DFT results

* Al₂O₃ film on a cation-terminated (001) In₀.₅Ga₀.₅As substrate, In atom (bonded to 1 O at 2.37 Å, 2 As at 2.77 to 2.79 Å and 1 Al at 2.79 Å; 1.4 Å from the defect's centre; 0.1 Å into the amorphous Al2O3 from the interface) at an O vacancy (charge 0; 0.8 Å into the amorphous Al2O3 from the interface) in a stack: HSE06 hybrid DFT (remark: one small model of the interface; the alloy is an ordered stand-in; atoms move off their sites) ground-state IAO charge of In 0.35 e